Within DFT-r2SCAN, Li8PbSn2 [R-3m] is found to have a number of 5p electrons per tin atom in filled states of 3.7 and an occupied Sn 5p band centre relative to E_F of -1.98 eV.